DFT results

Crystal  Symmetry  System  Theory  Remark  Result
ZrGeO4  F-43m  -  r2SCAN meta-GGA  -  E$_{form}$ -2.6 eV per atom
BaHg  Pm-3m  (211) surface  r2SCAN meta-GGA  -  surface energy γ 0.5 J/m2
NaCuO  I4/mmm  -  r2SCAN+U  -  calculated band-gap energy 2.0 eV
K2PtTe2  Immm  -  r2SCAN+rVV10  -  E$_{form}$ -0.9 eV per atom
intermetallic Sc$_{5}$MgGa$_{3}$  P6$_{3}$/mcm  -  r2SCAN meta-GGA  -  volume 20 Å3/atom
intermetallic LiRu$_{3}$Al$_{4}$  Pmmm  (011) slab  r2SCAN meta-GGA  -  surface energy γ 2.0 J/m2
gadolinium tritelluride  Cmcm  -  r2SCAN+rVV10  -  volume 30 Å3/atom
ZrNbSb (zirconium niobium antimonide)  I4/mmm  (001) slab  r2SCAN meta-GGA  -  surface energy γ 1.0 J/m2
half-Heusler lithium zinc phosphide  -  -  RPA on RPBE's orbitals, for r2SCAN's lowest face  -  surface energy γ (RPA) 0.74 J/m2
NaZr$_{2}$Cl$_{6}$F$_{2}$  Immm  -  r2SCAN+rVV10  -  bulk modulus B$_{0}$ 25 GPa
Li2ZnSiTe4  I-42m  -  HSE06 hybrid DFT  -  net magnetic moment μ 0.0 μB/atom
antiperovskite Sr$_{3}$SbN  Pm$\bar{3}$m  Ag in an interstitial position  the study of a defect (r2SCAN, against HSE06's band edges)  -  defect formation energy (DFE) with E$_{F}$ at the center of the band gap, under defect-favoring growth conditions 1.88 eV; interstitial incorporation energy of silver from its elemental phase, with the Fermi level at the centre of the band gap 1.86 eV
Sc$_{3}$Ni$_{4}$Si$_{4}$ (scandium nickel silicide)  Immm  (121) slab  r2SCAN meta-GGA  on (121), with the saddle 0.66 eV below the gas  ΔE‡_diss from H$_{2}$S(g) (r²SCAN) 0.00 eV
CaIr$_{2}$GaSi (calcium iridium gallium silicide)  P4/nmm  -  r2SCAN meta-GGA  -  net magnetic moment μ 0.0 μB/atom
BaSiTeO$_{6}$  P312  neutral vacancy on the O sublattice  r2SCAN meta-GGA  -  change in total cell magnetization due to one vacancy 0.00 μ_B
intermetallic LaCu$_{2}$Al$_{5}$  Immm  -  r2SCAN meta-GGA  -  E$_{form}$ -0.4 eV per atom
Ag$_{2}$CdGeTe$_{4}$  I$\bar{4}$  -  derived from HSE06, and from the study of doping limits (r2SCAN+rVV10, against HSE06's band edges)  -  Fermi energy range ΔE$_{F}$ between the two doping limits 0.38 eV
Zr$_{6}$As$_{2}$O  C2/m  -  r2SCAN meta-GGA  -  theoretical density 7.11 g/cc; E$_{hull}$ (compound itself excluded from the hull) 38 meV/atom; cohesive energy of the solid 6.07 eV per atom; DOS(E$_{F}$) 0.54 per eV per atom
SmIO$_{5}$  C2/c  -  r2SCAN meta-GGA  4f moments left out  net magnetic moment μ 0.0 μB/atom
Mg5Te4Se  P3m1  -  r2SCAN+rVV10  -  net magnetic moment μ 0.0 μB/atom
intermetallic PrThCo$_{4}$  F$\bar{4}$3m  nonmagnetic calculation  r2SCAN meta-GGA  -  volume 15 Å3/atom
Ag$_{18}$Bi$_{5}$TaSe$_{18}$ (silver bismuth tantalum selenide)  P1  -  r2SCAN+rVV10  -  theoretical density 7.70 g/cc; E$_{hull}$ (compound itself excluded from the hull) 88 meV/atom; cohesive energy of the solid 3.21 eV per atom
AgMgGaTe$_{3}$ (silver magnesium gallium telluride)  C222  -  r2SCAN+rVV10  -  E$_{form}$ -0.5 eV per atom
lanthanum digermanide  P6/mmm  (10$\bar{1}$1) slab  r2SCAN meta-GGA  -  surface energy γ 0.5 J/m2
intermetallic ScTi$_{2}$Co$_{3}$  P4/mmm  (001) slab  r2SCAN meta-GGA  -  E$_{vac}$ − E$_{F}$ 2.5 eV
intermetallic Ti$_{3}$NbAl$_{2}$  P$\bar{3}$m1  -  r2SCAN meta-GGA  -  ΔE_H* (r2SCAN) -1.292 eV
Ga$_{3}$Re(NO$_{2}$)$_{4}$(NO$_{3}$)$_{16}$  P1  -  r2SCAN+rVV10  -  theoretical density 2.65 g/cc; E$_{hull}$ (compound itself excluded from the hull) 49 meV/atom; cohesive energy of the solid 3.84 eV per atom
BaCu$_{3}$Sb$_{2}$ (barium copper antimonide)  C2/m  (201) slab  r2SCAN meta-GGA  -  surface energy γ 0.6 J/m2
Ca$_{7}$PbTi$_{16}$O$_{40}$ (calcium lead titanium oxide)  Fmm2  -  r2SCANh  -  calculated energy gap including spin-orbit interaction 3.83 eV; theoretical density 3.82 g/cc; E$_{hull}$ (compound itself excluded from the hull) 26 meV/atom
lanthanum sesquisulfide  Pnma  -  r2SCAN+rVV10  -  shear modulus G 37 GPa; Young's modulus E 95 GPa
Sc7In3N2  Cmmm  -  r2SCAN meta-GGA  -  theoretical density 5.11 g/cc; E$_{hull}$ (compound itself excluded from the hull) 34 meV/atom; cohesive energy of the solid 4.86 eV per atom; DOS(E$_{F}$) 0.47 per eV per atom
Cs4TlI5  I4  -  r2SCAN+rVV10  -  E$_{form}$ -1.5 eV per atom